Within WC, Ti5AlC2 (P-6m2) is found to have an electronic DOS in a window of about ±0.2 eV centered on the Fermi energy of 0.470 states/eV per atom.
trigonal Al2 As6 B1 Ga3 (P3m1, No. 156) (under biaxial strain of +0.8% in the (0001) plane) was studied in LDA, where its E(ε) − E(0) equals 1.418 meV/atom and its ⟨σ∥⟩ (tension positive) equals 1.358 GPa.
In3Al2NSb4 (Imm2) was studied in SevenNet-l3i5 (machine-learned potential), where its compression modulus equals 43 GPa.
triclinic magnesium bismuth oxide (MgBi4O8) (P-1, No. 2) was studied in PBEsol, where its CBM effective mass equals 0.60 m₀.